Computed values

At the r²SCAN level, C16 Hf1 Lu7 Nb8 (P$\bar{1}$) shows a magnetic moment of 0.00 μB/atom.
According to rev-vdW-DF2, Ag1 K1 (R$\bar{3}$m) has a magnetic moment of 0.00 μB/atom.
According to r²SCAN, Rh4AlGe3 (R3) has a magnetic moment of 0.00 μB/atom.
At the HSE level, Sn2GeSi (I-42d) shows a magnetic moment of 0.00 μB/atom.
At the r²SCAN level, Pd5 S1 Tl1 (P4/mmm) shows a magnetic moment of 0.00 μB/atom.
According to GGA-PBEsol, Zr3O2 (R-3c) has a magnetic moment of 0.00 μB/atom.
At the r²SCAN+rVV10 level, Bi3 S2 Se2 (C2/m) shows a magnetic moment of 0.00 μB/atom.
According to r²SCAN, ScTi4N (C2/c) has a magnetic moment of 0.00 μB/atom.
At the r²SCAN+U level, Ruddlesden-Popper Sr$_3$Fe$_2$O$_7$ (remark: the magnetic order is undecided) shows a magnetic moment of 0.67 μB/atom.
According to r²SCAN, 6H-Ba$_3$ScIr$_2$O$_9$ (remark: the magnetic order is undecided) has a magnetic moment of 0.05 μB/atom.
At the r²SCANh level, Be8Ge8As3P12N (C2) shows a magnetic moment of 0.00 μB/atom.
At the r²SCAN+D4 level, Ge2 Te3 (R$\bar{3}$m) shows a magnetic moment of 0.00 μB/atom.
At the r²SCAN level, Hg1 Lu2 O4 (C2/m) shows a magnetic moment of 0.00 μB/atom.
At the r²SCAN level, Ag1 Zn4 (Immm) shows a magnetic moment of 0.00 μB/atom.
According to r²SCANh, Ge1 Rh2 (Pnma) has a magnetic moment of 0.15 μB/atom.
According to r²SCAN+rVV10, Cu8Hg3WSi4Te8Se8 (C2) (remark: the magnetic order is undecided) has a magnetic moment of 0.06 μB/atom.